## TiN(111) + 1 ML O (next-layer N sites) + 1/3 ML H (on O), reaction Ru(cymene)(chd) → Ru(cymene)* + chd (with further changes of bonds; Ru(cymene)(chd) = (1,3-cyclohexadiene)(p-cymene)ruthenium), 0.93 nm² cell, gas at 10 Pa
transition-state theory on rev-vdW-DF2//r²SCAN+rVV10 results
remark: this method missed its lab check on sticking probabilities; crowded by its periodic images; other bonds change too; with estimated vibrations
log10(r_net / s⁻¹) per site at 150 °C, competing reactions neglected: -10.1
log10(r_net / s⁻¹) per site at 250 °C, competing reactions neglected: -8.3
log10(r_net / s⁻¹) per site at 350 °C, competing reactions neglected: -7.0
log10(r_net / s⁻¹) per site at 450 °C, competing reactions neglected: -6.1

## alpha-cristobalite SiO2(101) with a surface Cl concentration of 4.9 atoms nm⁻², reaction Cl* + Hf(MeCp)2Me(OMe) → Me* + Hf(MeCp)2Cl(OMe) (Hf(MeCp)2Me(OMe) = methoxo(methyl)bis(methylcyclopentadienyl)hafnium), 1.63 nm² cell
r²SCAN+rVV10 results
Bader charge on the reacting Si atom in the transition state: 3.22 e
Bader charge on the reacting Cl atom in the transition state: -0.78 e
Bader charge on the reacting Hf atom in the transition state: 2.30 e
Bader charge on the reacting C atom in the transition state: -0.63 e

## disordered RuO2 layer on Ru(0001), with 3.8 OH per nm² (a model of ruthenium's native oxide), carrying the product of O-H* + MoOCl4 → O-MoOCl3* + HCl, reaction MoOCl3* + H2 → MoHCl3(OH)*, 1.57 nm² cell
r²SCAN+rVV10 results
remark: one patch of a glass that a learned potential made
interatomic distance across the newly formed H–O bond in the relaxed product: 0.97 Å
interatomic distance across the newly formed Mo–H bond in the relaxed product: 1.74 Å

## clean W(110), reaction [C6H5N]H* + SiH(NMe2)3 → [C6H5N]SiH(NMe2)2* + HNMe2 (SiH(NMe2)3 = tris(dimethylamino)silane) at a full inhibitor layer of aniline (bound by aniline → C6H6N* + ½ H2; 2.7 per nm²), 1.48 nm² cell, gas at 10 Pa
transition-state theory on optB88-vdW//r²SCAN+rVV10 results
remark: not checked against measurements; with estimated vibrations
log10(r_net / s⁻¹) per site at 150 °C, competing reactions neglected: -17.3
log10(r_net / s⁻¹) per site at 250 °C, competing reactions neglected: -14.8
log10(r_net / s⁻¹) per site at 350 °C, competing reactions neglected: -13.0

## bare Ru(0001), TiI4 adsorbed on a full inhibitor layer of butanethiol (bound by BuSH → C4H9S* + ½ H2; 5.7 per nm²), 1.57 nm² cell
r²SCAN+rVV10 results
remark: not checked against measurements
E_ads of the molecule (negative = bound): -0.83 eV

## HfO2(-111) (monoclinic, hydroxylated, terminal OH 2.3/nm², bridging OH 2.3/nm²), reaction O-H* + MoCl5 → O-MoCl4* + HCl (with that O pulled off the surface), 1.31 nm² cell, gas at 10 Pa
transition-state theory on HSE06-D3(BJ)//r²SCAN+rVV10 results
remark: not checked against measurements; other bonds change too; with estimated vibrations
Arrhenius activation energy for product desorption into the gas phase at 250 °C: 0.38 eV
250 °C desorption rate constant of the gaseous product, as log10(k/s⁻¹): 11.5

## bare Cu(111), bis(diethylamino)silane adsorbed on a full inhibitor layer of aniline (bound by aniline → C6H6N* + ½ H2; 5.4 per nm²), less one molecule per cell,, 1.48 nm² cell, gas at 10 Pa
transition-state theory on rev-vdW-DF2//r²SCAN+rVV10 results
remark: not checked against measurements; with estimated vibrations
common logarithm of the fraction of sites occupied by the intact molecule at equilibrium at 250 °C, disregarding reactions: -10.6

## β-Si3N4(0001) with 6.0 OH and 6.0 NH per nm², carrying the product of O-H* + Mo(PhEt)2 → O-Mo(PhEt)(PhEt·H)*, reaction Mo(PhEt)(PhEt·H)* + H2 → MoH(PhEt)(PhEt·H)* + H* (with that H on an atom that held the fragment), 1.50 nm² cell
ωB97M-V//r²SCAN+rVV10 results
remark: not checked against measurements; a lower path may exist; the reference surface relaxed to a lower form; the slab has a lower form; the surface rearranged as it relaxed
E_TS − E_IS, with the adsorbed state as initial state (IS): 1.06 eV
transition-state energy relative to the separated reactants: 0.97 eV